Calculated properties

r2SCAN+rVV10 predicts that Sr2IrAl in R3m has a volume of 32.6 Å³ per atom.
DFT (r2SCAN) gives the (011) Ag$_2$Pd(SO$_4$)$_2$ surface in P$\bar{1}$ (top layer Ag, then O) an outer atoms move out from slab middle (Ag) of -0.53 Å.
DFT (r2SCAN) gives the (210) ScHf$_3$N$_4$ surface in Pm$\bar{3}$m (top layer Hf$_2$N$_2$, then ScHfN$_2$ and, on the other side, top layer ScHfN$_2$, then Hf$_2$N$_2$) a mean surface energy of 2.39 J/m² and a mean tensile surface stress averaged over directions of 2.1 N/m.
r2SCAN+rVV10 predicts that the (001) surface of K3BP2 in C2/c (ending in K over P) has a surface energy of 0.36 J/m².